PBEsol ΔSCF on r²SCAN+rVV10 geometries predicts that a surface Ga atom (bonded to 3 As, and to O of the adsorbate; 0.5 Å below the adsorbate-free surface's top heavy atom; one of 2 alike) beside intact adsorbed O2 on GaAs(110) (clean surface) (surface coverage 0.74 nm⁻²) (remark: its lab check passed, but had no case like this; its calibration, in a metal, may not carry over; a bond of the surface opens) has a Ga 2p3/2 BE (vs. E_vac of the adsorbate-free surface, one-point calibration to experiment) of 1121.91 eV. PBEsol ΔSCF on r²SCAN+rVV10 geometries gives a surface Ga atom (bonded to 3 N, and to Cl of the adsorbate; 0.1 Å below the adsorbate-free surface's top heavy atom) beside intact adsorbed SiMe3Cl on GaN(10-10) (clean surface) (surface coverage 1.01 nm⁻²) (remark: its lab check passed, but had no case like this; its calibration, in a metal, may not carry over; at best metastable, as a reacted form is lower) a Ga 2p3/2 BE (vs. E_vac of the adsorbate-free surface, one-point calibration to experiment) of 1122.01 eV.